Simulation summary

[DFT-r2SCAN] Nb₂Ir₂InBi (I4̄2d), recoil-free γ-ray resonance absorption by iridium-193: Ir Mössbauer isomer shift with respect to iridium metal = 0.99 mm/s